Crystal  Symmetry  Functional  Electron effective mass m* [m_0]  measured
cubic Cr$_{2}$FeAl  F$\bar{4}$3m, cubic  r2SCAN  1.50  -
monoclinic Sr$_{3}$Ce$_{2}$HfP$_{6}$  C2/m, monoclinic  r2SCAN+rVV10  2.10  -
rhombohedral Cs$_{3}$Ir$_{2}$O$_{6}$  R$\bar{3}$, rhombohedral  r2SCAN  7.00  -
orthorhombic Fr$_{2}$PdP$_{2}$  Cmcm, orthorhombic  r2SCAN+rVV10  0.69  -
KMgBO3  P213  r2SCAN  0.55  -
monoclinic NaTlCrO₄  P2₁/m  r2SCAN  4.90  -
tetragonal Sm$_{2}$O$_{2}$Te  I4/mmm, tetragonal  r2SCAN  2.90  -
cubic K$_{3}$SbTe$_{3}$  P2$_{1}$3, cubic  r2SCAN+rVV10  5.20  -
orthorhombic Rb₂ZnGeS₄  Fddd  r2SCAN+rVV10  0.68  -
KLaTe4  P4/nbm  r2SCAN+rVV10  0.53  -
monoclinic ordered AgTe$_{0.5}$S$_{1.5}$  Cc, monoclinic  r2SCAN  0.65  -
rhombohedral SrLa$_{2}$SnO$_{6}$  R$\bar{3}$, rhombohedral  r2SCAN  0.57  -
orthorhombic cesium telluride  Pnma, orthorhombic  r2SCAN+rVV10  0.32  -
triclinic Na$_{2}$BeSnF$_{6}$  P1, triclinic  r2SCAN  1.00  -
hexagonal Cs₂MnH₆  P6₃mc  r2SCAN  11.00  -
triclinic KNpH$_{2}$Br$_{8}$  P$\bar{1}$, triclinic  r2SCAN+rVV10  4.70  -
monoclinic C$_{6}$H$_{14}$N$_{2}$  P2$_{1}$/c, monoclinic  r2SCAN+rVV10  1.30  -
orthorhombic C$_{10}$H$_{18}$N$_{4}$O$_{3}$  Cmcm, orthorhombic  r2SCAN+rVV10  4.80  -
triclinic strontium lithium nitridoaluminate  P$\bar{1}$, triclinic  r2SCAN  0.60  -
tetragonal Fr$_{2}$InBr$_{5}$  I4mm, tetragonal  r2SCAN+rVV10  0.51  -
In2O3  R3m  r2SCAN  0.18  In2O3 (Ia-3): electron mass = 0.3 m_e (density-of-states)
orthorhombic TlLa$_{3}$O$_{6}$  Cmc2$_{1}$, orthorhombic  r2SCAN  0.74  -
Mg2Al3MoS8  R-3m  r2SCAN  1.10  -
triclinic Na$_{2}$CrTi$_{2}$Se$_{6}$  P$\bar{1}$, triclinic  r2SCAN  2.00  -
KNO  C2/m  r2SCAN  3.20  -
monoclinic TlAc(SeO$_{4}$)$_{2}$  C2/m, monoclinic  r2SCAN  0.68  -
NaScVCl6  P-31c  r2SCAN+U  12.00  -
triclinic Sr$_{2}$(Se$_{2}$O$_{5}$)(SeO$_{3}$)  P$\bar{1}$, triclinic  r2SCAN  2.80  -
hexagonal BaZnBe$_{2}$O$_{4}$  P$\bar{6}$2c, hexagonal  r2SCAN  0.59  -
cubic ZnRh$_{2}$Se$_{4}$  Fd$\bar{3}$m, cubic  r2SCAN  0.34  -
tetragonal BiPaO$_{4}$  I4$_{1}$/amd, tetragonal  r2SCAN  4.20  -
rhombohedral SrSnSe$_{2}$  R$\bar{3}$m, rhombohedral  r2SCAN+rVV10  0.27  -